DFT results

Q: What does r2SCAN+rVV10 give for the (001) surface of CsBaSb (space group P4/nmm)?
A: The ionisation potential from a semi-local functional is 2.35 eV and the E_vac − E_CBM (semilocal DFT) is 0.96 eV.

Q: What does r2SCAN give for the (211) surface of MgSiB2 (space group P42/mmc)?
A: The specific surface energy is 1.35 J m⁻².